DFT results

Al2Zn (Immm, No. 71), point defect Ga_{Al}, sublattice concentration 1/18 | DFT (LDA) | D(E) averaged from about 0.4 eV below to about 0.4 eV above EF 0.343 states/eV per atom
YCuAs2 (P4/nmm) | DFT-PBE (remark: doubtful) | D(E) averaged from about 0.4 eV below to about 0.4 eV above EF 0.239 states/eV per atom
lautite (CuAsS) (Pnma) | PBE+D3 | D(E) averaged from about 0.4 eV below to about 0.4 eV above EF 0.106 states/eV per atom
AlGa2Ta (I-4m2, No. 119) | DFT-PBEsol | V/N 15.6 Å³/atom
Co9S8 (I4/mmm, No. 139) | DFT-r2SCAN | D(E) averaged from about 0.4 eV below to about 0.4 eV above EF 0.409 states/eV per atom
orthorhombic PdS2 (Pbca), sheet, 1 layer | rev-vdW-DF2 | average nearest-neighbour interatomic distance 2.190 Å | vertical distance between the top and bottom atoms 1.318 Å | cell parameter a 5.436 Å | b lattice parameter 5.553 Å
ZrHfN2Cl2 (R3m, No. 160), point defect Vac_{N}⁰ (next to 1 Hf and 3 Zr), supercell of 24 atoms | PBE+D3(BJ) (remark: doubtful) | total magnetic moment per cell 0.114 Bohr magnetons | maximum site-projected spin moment 0.015 Bohr magnetons
TaNbO5 (Pm), Hf substituting for Ta, 1 in 4 | DFT-PBEsol (remark: doubtful) | total magnetic moment per cell 0.144 Bohr magnetons | maximum site-projected spin moment 0.017 Bohr magnetons
NbWO4 (P-6m2), neutral Nb vacancy, 24-atom cell | BLYP (remark: doubtful) | D(E) averaged from about 0.4 eV below to about 0.4 eV above EF 0.176 states/eV per atom
Au4Y3 (R-3, No. 148), point defect Vac_{Y}⁰, 28-atom cell, Au-rich growth conditions | PET-MAD-S 1.6 (machine-learned potential) | formation energy 0.63 eV
Zn2CdTe3 (P3m1, No. 156), point defect Cd_{Te}⁰ (next to 1 Cd and 3 Zn), supercell of 24 atoms | DFT-PBE | mean outward displacement of first-shell atoms from the defect site 0.056 Å | maximum host-atom displacement 0.145 Å
reidite (ZrSiO4) | DFT-PBEsol | cell parameter a 4.734 Å | c lattice constant 10.46 Å | density 5.191 g cm⁻³ | average nearest-neighbour interatomic distance 1.738 Å | minimum atomic pair distance r_min 1.658 Å [experiment: a = 4.73, c = 10.48 Å (scheelite type), density 5.19 g/cm³ (scheelite type)]